DFT results

With HSE06+D3(BJ)-ATM, we obtain for TaNbO5 in #11 a calculated widest DOS gap near the Fermi level E_F of 3.663 eV and a calculated E_gap (HOMO-LUMO) of 3.663 eV.